| Crystal | Case | Method | Remark | Result |
|---|---|---|---|---|
| *CH3N(C)CHCH2 → *CH3N(C)CHCH + *H on the Al/Co-terminated CoAl(110) facet | - | harmonic transition-state theory on rev-vdW-DF2 | this method missed its lab check on barriers; the program warned about an electronic state | log₁₀ of the forward rate constant kf (s⁻¹) at 200 °C 8.5; log₁₀ of the forward rate constant kf (s⁻¹) at 300 °C 9.2; log₁₀ of the forward rate constant kf (s⁻¹) at 400 °C 9.7; log10 of the site-normalized backward rate constant in s⁻¹ at unit coverages, 300 °C 0.3 |
| gaseous Mo(EtCp)(CO)(NO) | name: carbonyl(ethylcyclopentadienyl)(nitrosyl)molybdenum | r2SCAN-D4//ωB97X-D3(BJ) | not checked against measurements; the double hybrid and the other functionals disagree | vertical ionization potential 7.04 eV; adiabatic ionization energy 6.77 eV |